DFT (r2SCAN) predicts that V2B3/cadmium sulfide (0001) has an interfacial energy of 1.67 J/m^2.